Calculated properties

1. reaction CpRh(CO)2(g) + CH3SH(g) → Rh(CH3S)(CO)2(g) + C5H6(g): ωB97X-D3(BJ) Rh-S distance (new bond in the first product) 2.26 Å, Rh-S Mayer bond order (new bond in the first product) 0.79, Hirshfeld charge on the Rh in the first product 0.16 e, H-C distance (new bond in the second product) 1.11 Å, H-C Mayer bond order (new bond in the second product) 0.92
2. gaseous TaF4(OH), name: tetrafluoro(hydroxo)tantalum: G0W0@ωB97X-D3(BJ)//ωB97X-D3(BJ) (remark: not checked against measurements) binding energy of occupied level 13 (counted from the highest, with levels of like energy grouped) 37.0 eV
3. Si, S-Au pair (S_Si–Au_Si), charge 0, spin 1/2, about Cs symmetry, nucleus: Si with 4 Si at 2.35 to 2.36 Å, 5.86 Å from the atom with the most spin, mean of 2 alike: DD-PBE0 on HSE06 geometries (remark: the isotropic part lacks core polarization) isotropic ²⁹Si hyperfine coupling a -9.84 MHz, axial ²⁹Si hyperfine coupling b (A∥ = a + 2b) -1.97 MHz
4. a-Si4O5N2, reaction Si-O + H2 → Si-H + H-O of one molecule with one Si-O bond, averaged over 3 representative bonds: rev-vdW-DF2 on r²SCAN+rVV10 geometries (remark: barely checked against measurements; a learned potential made the glass; probably about 0.2 eV too low, to judge by coupled cluster on molecules; at some sites the attacked bond doesn't fully break) transition-state energy (relative to the free gas and the empty glass) 2.57 eV, activation barrier (from the molecule's lowest state beside the bond) 2.58 eV
5. o-HfO2 (space group Pca21, #29), Si dopant on a Hf site (Si_Hf), C1-symmetric defect with net charge -1: PBEsol at r²SCAN's lattice mean distance from Si to 3 O neighbours (for the defect's Si) 1.719 Å
6. aqueous cleavage of the Si-H bond of Si(OH)-H on an edge of a ten-atom cage cut from silicon and capped with H, as on a (100) face (a cluster model of silicon) by OH⁻ with N(CH3)4⁺, associative alternative to the most favorable pathway found, 1 M etchant as a preformed complex, 3 added explicit waters: r²SCAN-D4/SMD//B3LYP-D4 (remark: this method missed its lab check) Gibbs energy barrier at 25 °C (largest rise from the reactants or any minimum reached first) 58.4 kJ/mol
7. reaction TiCl4(g) + 11/2 SiH4(g) → TiSi2(s) + 1/2 SiCl2(g) + 3 SiH3Cl(g) + 13/2 H2(g): optB88-vdW//rev-vdW-DF2 (remark: this method missed its lab check, putting depositions too far uphill) electronic reaction energy 0.89 eV, reaction free energy with each gas at 1 bar (200 °C) -1.14 eV, reaction free energy with each gas at 1 bar (300 °C) -1.52 eV, reaction free energy with each gas at 1 bar (400 °C) -1.92 eV
8. hydroxyl-terminated bixbyite Y2O3(111) with 3.1 bridging OH groups per square nanometer, Zn atom (in C2H5Zn; bonded to C, and to 2 O of the surface) of the adsorbed product of the step O-H* + ZnEt2 → O-ZnEt* + C2H6, coverage 0.52 × 10¹⁴ cm⁻²: r²SCAN ΔSCF on r²SCAN+rVV10 geometries (remark: its lab check passed, but had no case like this; its calibration, in a metal, may not carry over; the product may have lower forms) core-level Zn 2p3/2 binding energy (from the vacuum level of the adsorbate-free surface, calibrated to one measured line) 1025.94 eV
9. cubic Sc2O3, C in an interstitial position (C_i): DFT-r2SCAN (remark: the spin is unsure; a lower state may be missing; this charge state isn't settled) local moment on the C atom (charge +1, in its PAW sphere) 0.34 μB, local moment on the C atom (charge -1, in its PAW sphere) 0.28 μB
10. amorphous In2O3, In atom (bonded to 6 O at 2.12 to 2.37 Å), defect-free, melt-quenched sample 6: r²SCAN with semicore states (remark: such values missed their lab check, which had only other elements; a learned potential made the glass; the sign means little, as η is near 1) quadrupole coupling C_Q of ¹¹⁵In -122 MHz
11. I adsorbed on clean ZrN(100), coverage 2.4 nm⁻², reaction HI(g) → I(surface) + 1/2 H2(g), surface unit cell of 0.84 nm²: rev-vdW-DF2//r²SCAN+rVV10 (remark: not checked against measurements) mean reaction energy (from zero up to this coverage) -2.34 eV
12. gas-phase ion-pair formation e⁻ + Hf(NMe2)3(NSi2H6) → Hf(NMe2)3⁺ + NSi2H6⁻ + e⁻: B2GP-PLYP-D3(BJ)//ωB97X-D3(BJ) (remark: not checked against measurements) thermochemical threshold energy at 0 K 7.57 eV
13. thermal ALD of Ru on Ru(10-15) from Ru(dmpd)2, then HCOOH, doses: 10 Pa for 2 s then 100 Pa for 10 s, with 5 s purges, dmpd: 2,4-dimethylpentadienyl: a mean-field microkinetic model on rev-vdW-DF2 (worse than guessing on published processes) (remark: this model missed its lab check; every site acts as a step edge in the model; the precursor already loosens a ligand as it lands; the model has no sink for the precursor's carbon, so any that stays limits growth; self-limited growth) net Ru growth per cycle (300 °C) 3.1 atoms/nm², net Ru growth per cycle (400 °C) 1.5 atoms/nm²
14. additional S atom in a-TiN, in one cell, at the highest saddle of the easiest endless path, with nearby atoms Ti 2.22, Ti 2.25, Ti 2.32, Ti 2.39, Ti 2.47 Å away, without zero-point energy: DFT-r2SCAN (remark: not checked against measurements; an unconverged hop may be higher; for H in metallic glasses such barriers are mostly above the measured ones; a learned potential made the glass) activation energy of permeation (per atom, from triplet S2 gas) 1.55 eV
15. Ni3Si (space group Pm-3m), Al on Ni's site, rich limits set by the pure elements or spontaneous vacancies, ignoring other compounds: PBEsol on r²SCAN geometries (remark: not checked against measurements) solution energy (Ni-rich, Al from bulk Al) -0.38 eV, solution energy (Si-rich, Al from bulk Al) -1.09 eV
16. alpha-Al2O3, Cu-N pair (Cu_i–N_O), charge +1, spin 1/2, about C1 symmetry, nucleus: Al with 5 O at 1.87 to 1.98 Å and 1 N at 1.99 Å, 3.6 Å from the atom with the most spin: DD-PBE0 on HSE06 geometries quadrupole coupling eQVzz/h of ²⁷Al -4.82 MHz, net spin on the atom (in its Voronoi cell) 0.008 electrons
17. gaseous VPhCl3⁺, singlet, cation of: trichloro(phenyl)vanadium: ωB97X-D3(BJ) V-C distance (center to ligand) 1.878 Å, shortest V-Cl distance (center to ligand) 2.057 Å, longest V-Cl distance (center to ligand) 2.069 Å, C-V-Cl angle 108 degrees, smallest Cl-V-Cl angle 111 degrees, largest Cl-V-Cl angle 112 degrees
18. the reaction Ta(CH3)2(NH)Cl* → Ta(CH3)2Cl* + NH* on N-terminated ε-TaN(10-11): harmonic transition-state theory on optB88-vdW//rev-vdW-DF2 (remark: the same calculation in rev-vdW-DF2 missed its lab check on barriers) log10 of the forward rate constant in s⁻¹ (200 °C) 3.8, log10 of the forward rate constant in s⁻¹ (300 °C) 5.4, log10 of the forward rate constant in s⁻¹ (400 °C) 6.5, log10 of the backward rate constant in s⁻¹ (300 °C, per site at unit coverages) 7.6
19. CdTe, Ta dopant on a Cd site (Ta_Cd), spin magnetic moments of 1 and 2 μB in charge states +2 and +1, respectively: HISS mass-weighted displacement ΔQ between the charge states (+2/+1) 3.23 amu^½ Å, largest displacement of an atom between the charge states (+2/+1) 0.08 Å
20. a-Si3N4 (NH2 areal density = 4.3 nm⁻², NH areal density = 4.3 nm⁻²), etch step (*N)2SiF2 + HF(g) + H2O(g) → (*N)SiF3 + *NH + H2O(g) (HF breaking the Si-N back bond, with H2O as the proton's relay; once the site has reacted with 1 HF), attack on the 1.71 Å bond of the Si with pre-reaction bonds to F (1.59, 1.60 Å) and N (1.71, 1.73 Å), in a cell of 1.16 nm²: rev-vdW-DF2//r²SCAN+rVV10 (remark: not checked against measurements; a proton is already shared or passed in the adsorbed state; one patch of a glass that a learned potential made; one site of one small amorphous model; the surface is metastable, as it has a lower form) co-adsorption energy of both molecules before reaction (negative if bound) -1.34 eV
21. adsorbate-free monoclinic ZrO2(001) surface, ordered monolayer of the phosphonic acid C12H27O3P (R-PO(OH)2 → RPO3H* + H*, R = dodecyl, H* on a surface anion): BEEF-vdW on rev-vdW-DF2 geometries (remark: this kind of calculation missed its lab check; at one density or more, includes a rearrangement of the surface; at one density or more, protons moved, so the layer isn't quite the equation's product) packing density with the lowest energy per molecule (out of 2.48 and 3.73) 2.48 molecules/nm²
22. HfB2 (space group P6/mmm), N trapped at a vacancy of B: RPBE on rescaled r²SCAN geometries (remark: not checked against measurements) log10 of the vacancies per host atom needed to trap half of the N (100 °C) -37.7, log10 of the vacancies per host atom needed to trap half of the N (400 °C) -21.2, log10 of the vacancies per host atom needed to trap half of the N (800 °C) -13.6
23. amorphous SiO2 surface bearing 4.1 OH groups per nm², reaction O-H* + O-ZnCl* → (O)2Zn* + HCl (later ligand exchange; following O-H* + ZnCl2 → O-ZnCl* + HCl; the grafted Zn is bonded to one O and one OH of the surface), surface cell area 1.45 nm²: r²SCAN+rVV10 (remark: not checked against measurements; may be largely strain; one patch of a glass that a learned potential made) reaction energy (to the separated products) 1.97 eV, reaction energy (to the adsorbed products, before desorption) 1.36 eV, desorption energy of the gaseous product 0.61 eV
24. bare rutile GeO2(110), ordered monolayer of the thiol C18H38S (R-SH → RS* + H*, R = octadecyl, H* on a surface anion): rev-vdW-DF2 (remark: this kind of calculation missed its lab check; sensitive to the slab's thickness; at one density or more, not every molecule is bonded to the surface; at one density or more, protons moved, so the layer isn't quite the equation's product) packing density with the lowest energy per molecule (out of 2.8, 3.74 and 4.2) 2.80 molecules/nm²
25. hexagonal Pd2Si (space group P-62m, #189), Ta diffusion by exchange with a vacancy, substitutional on the Pd site, paired with V_Pd: optB86b-vdW on r²SCAN geometries (remark: not checked against measurements; activation energies built on it missed their lab check) migration barrier (along [001]) 1.60 eV, upper bound on the migration barrier (in all three dimensions) 1.86 eV, top of the highest hop in which the guest moves (above the lowest guest-vacancy pair) 1.56 eV
26. pseudomorphic Si0.75Ge0.25 on Si(001), Ge atom (bonded to 4 Si at 2.39 to 2.42 Å; 3.8 Å from the defect's centre; 6.2 Å into the Si0.75Ge0.25 from the other interface) at a Ge vacancy (charge -1; spin moment 1 μB; 7.6 Å into the Si0.75Ge0.25 from the interface) in a stack: r²SCAN ΔSCF on HSE06 geometries (remark: atoms' shifts narrowly missed their lab check; one small model of the interface; the mean of any spin-split line) core-level Ge 2p binding-energy shift (relative to the mean line inside the Si0.75Ge0.25 without the defect) -0.32 eV
27. antiferrodistortive SrTiO3, Tc dopant on a Ti site (Tc_Ti), spin magnetic moments of 0 and 1 μB in charge states +3 and +2, respectively: DFT-HSE06 (remark: the carrier changes its orbital on the way; depends on the cell's size; may include a distortion of the host itself; from an extrapolated curve; such barriers missed their lab check, and real ones can be far lower) classical capture barrier from the configuration-coordinate curves (electron capture at charge +3) 0.50 eV
28. Mo(110), with half a layer of O in threefold hollows (2×1), surface Mo atom (bonded to H, O and 10 Mo; 1.1 Å below the adsorbate-free surface's top heavy atom) beside intact adsorbed SiH3(NMe2), coverage 0.89 per nm²: r²SCAN+rVV10 (remark: at best metastable, as a reacted form is lower) bond length Mo-H 1.89 Å, bond length Mo-O 2.09 Å, shortest bond length Mo-Mo 2.62 Å, longest bond length Mo-Mo 3.21 Å
29. HfZrO4 (space group Pc, #7), H-W pair (H_i–W_Hf), polar orthorhombic phase, Hf and Zr in alternate (001) planes, charge -1, spin 1, about C1 symmetry, nucleus: Zr with 7 O at 2.04 to 2.26 Å, 3.41 Å from the atom with the most spin: DD-PBE0 on HSE06 geometries net spin on the atom (in its Voronoi cell) 0.006 electrons
30. monoclinic Ga2O3, Re dopant on a Ga site (Re_Ga), charge +2, spin 1, on the Ga site with 6 O at a mean 2.00 Å, about C1 symmetry, nucleus: Ga with 4 O at 1.81 to 1.92 Å, 3.41 Å from the atom with the most spin: DD-PBE0 on HSE06 geometries quadrupole coupling eQVzz/h of ⁶⁹Ga 33.0 MHz, net spin on the atom (in its Voronoi cell) 0.007 electrons
31. amorphous indium gallium zinc oxide with an atomic ratio of In:Ga:Zn = 3:2:1, In atom (bonded to 5 O and 1 H; to 6 O without the defect; 2.23 Å from the defect) at an O vacancy holding two H (charge +2; as one H on metal and a hydroxyl; the missing O was bonded to 3 In and 1 Ga; nearest metals In at 2.1 Å, In at 2.2 Å, Ga at 2.4 Å, In at 2.4 Å and Ga at 3.7 Å): DFT-r2SCAN (remark: such values missed their lab check, which had only other elements; a learned potential made the glass) quadrupole coupling C_Q of ¹¹⁵In 194 MHz, field-gradient asymmetry η 0.84
32. N/F anion-codoped Pca21 Hf0.5Zr0.5O2, N on 3.12% and F on 3.12% of the anion sublattice, zero stress, single Hf16Zr16O60N2F2 SQS, single domain, axis 1 ∥ long axis, axis 3 ∥ P (fluorite reference): DFT (LDA) (remark: not checked against measurements) piezoelectric constant d33 -2.0 pm/V, piezoelectric constant d31 -1.2 pm/V, piezoelectric constant d32 -2.2 pm/V, piezoelectric constant d15 -1.8 pm/V, piezoelectric constant d24 7.7 pm/V, piezoelectric constant d33,f of a clamped film (along c) -3.19 pm/V